Computed values

We ran DFT (LDA) on In5P2As2Sb (Cm) and found that its cell parameter a is 7.393 Å, its b lattice parameter is 4.268 Å and its cell length c is 17.65 Å.
When LuYAl2O6 (Imm2) is calculated with DFT-r2SCAN, the calculated largest gap near E_F is 5.093 eV and the calculated energy gap between occupied and unoccupied states is 5.093 eV.
When MnCoAlIn (Imma) is calculated with PET-OMat-S (machine-learned potential), the Voigt–Reuss–Hill shear modulus is 46.81 GPa, the E_Hill is 122.8 GPa, the maximum zone-centre phonon frequency ω_max of the modelled cell is 317.5 cm^-1, the mixing enthalpy with respect to P4/mmm MnCoAl2 and P4/mmm MnCoIn2 is 107.3 meV per atom, the isotropic Poisson ratio (VRH) is 0.312 and the v_L (polycrystal) is 4.821 km/s.
In the lab, Ge (Fd-3m) shows a = 5.658 Å (diamond, table headed low temperature) and a density of 5.35 g/cm³ (diamond cubic, given as specific gravity). When diamond-cubic Ge (Fd-3m) is calculated with DFT (LDA), the cell parameter a is 5.632 Å, the ρ is 5.402 g/cc, the mean distance to the closest neighbouring atom is 2.439 Å and the mean bond length at the Ge site for 4-fold coordination is 2.439 Å.